BeKCl₃ [C2/m, no. 12]
functional: r2SCAN+rVV10
formation energy per atom: -1.99 eV per atom

ordered Sr₁.₅Ca₀.₅PuN₃ [C2/m, no. 12]
functional: r2SCAN meta-GGA
formation energy per atom: -1.20 eV per atom

RhFe₃Sc₂ [P6₃/mmc, no. 194]
functional: r2SCAN meta-GGA
formation energy per atom: -0.36 eV per atom

ZrRu3B [Pm-3m]
functional: r2SCAN meta-GGA
formation energy per atom: -0.50 eV per atom